Calculations on the H-elimination step cyclo[C(CH2)CHCHCHCH]* → cyclo[C(CH)CHCHCHCH]* + H* on an Rh(100) slab with harmonic transition-state theory on r2SCAN+rVV10//rev-vdW-DF2 (remark: the same calculation in rev-vdW-DF2 missed its lab check on barriers) yield a log10 of the forward rate constant in s⁻¹ (200 °C) of 5.7, a log10 of the forward rate constant in s⁻¹ (300 °C) of 6.9, a log10 of the forward rate constant in s⁻¹ (400 °C) of 7.8, a log10 of the backward rate constant in s⁻¹ (300 °C, per site at unit coverages) of 7.5 and a log10 of the reaction probability per collision from the gas (300 °C) of 0.0. Calculations on one Sb atom on free-standing monolayer GaS with one S vacancy in the upper face with HSE06+rVV10 on r2SCAN+rVV10 geometries (remark: not checked against measurements; may not be converged) yield a barrier to pass through the sheet from its deepest site of 4.10 eV. With HSE06 ΔSCF on r2SCAN+rVV10 geometries, we obtain for an O atom (in C9H21O3Ti; bonded to C and Ti, and to Hf of the surface; one of 2 alike) of the adsorbed product of the step O-H* + Ti(OiPr)4 → O-Ti(OiPr)3* + iPrOH on surface-hydroxylated m-HfO2(-111) (2.3 OH_t and 2.3 OH_br per nm²) (areal coverage of 0.76 per square nanometer) (remark: not checked against measurements; the product may have lower forms) a core-level O 1s binding-energy shift (relative to O bonded to C and Ti in gaseous Ti(OiPr)4) of 0.15 eV. Calculations on polar orthorhombic (Pca21) Hf0.5Zr0.5O2 with La on 6.25% of the cation sites and Ta on 6.25% of the cation sites ((001) film at -2% biaxial strain, one quasi-random Hf14Zr14La2Ta2O64 cell, lowest unconstrained path found for polarization reversal in 32 formula units) with LDA (remark: not checked against measurements) yield a switching barrier of 15.1 meV per formula unit.